DFT results

h-BN [P63/mmc], B-on-N antisite paired with a N-on-B antisite, experimental lattice parameters, q = +1, S = 1/2, approximately Cs symmetry
functional: PBEsol on HSE06 geometries
N↑ − N↓ summed over all B atoms: 0.07 electrons
N↑ − N↓ summed over all N atoms: 0.93 electrons